First-principles data

PBEsol on r2SCAN geometries predicts that substitutional Mn on the Hf site in hafnium diboride (#191) (rich limits from the elemental reference phases or the onset of spontaneous vacancy formation, neglecting secondary compound phases) (remark: not checked against measurements; may not be converged with the cell's size) has a solution energy (Hf-rich, Mn from bulk Mn) of 3.53 eV and a solution energy (B-rich, Mn from bulk Mn) of 0.29 eV.
PBEsol on r2SCAN geometries predicts that Zn on Co's site in CoSi2 (Fm-3m) (rich limits set by the pure elements or spontaneous vacancies, ignoring other compounds) (remark: not checked against measurements) has a solution energy (Co-rich, Zn from bulk Zn) of 2.26 eV and a solution energy (Si-rich, Zn from bulk Zn) of 0.52 eV.